1. cubic perovskite CsHgF3 (space group Pm-3m), at 10 GPa: WC (remark: doubtful) directional harmonic mean hole mass ⟨1/mh*⟩⁻¹ 0.856 m_0
2. rhombohedral NaN3: LDA+SOC calculated E_gap 3.89 eV
3. Ga3AlAs4 (space group R3m): GFN1-xTB (tight binding) V/N 23.4 Å³/atom
4. Ge5C (space group I-4m2): PET-OMAD-S (machine-learned potential) V/N 18.7 Å³/atom